Calculated properties

## Ti₃Cu₆Al (space group Amm2), substitutional cobalt impurity at the copper site (CoCu) (site 6 of 6), 8.33% Co
DFT-LDA results
electronic density of states near the Fermi level (within about 0.4 eV): 0.678 states/eV per atom
total spin magnetic moment of the cell: 0.001 Bohr magnetons
largest local spin magnetic moment μ_spin: 0.001 Bohr magnetons